First-principles data

1. bare RuAl(110), surface Ru atom (bonded to H, 6 Al and 4 Ru, and to C and B of the adsorbate; 0.1 Å above the adsorbate-free surface's top heavy atom; one of 2 alike) beside intact adsorbed BMe3, coverage 1.00 per nm²: r2SCAN ΔSCF on r2SCAN+rVV10 geometries (remark: its lab check passed, but had no case like this) core-level Ru 3d5/2 binding-energy shift (relative to the substrate's own line) 0.19 eV, initial-state part of the Ru 3d5/2 shift (relative to the substrate's own line) 0.28 eV, final-state (screening) part of the Ru 3d5/2 shift (relative to the substrate's own line) -0.09 eV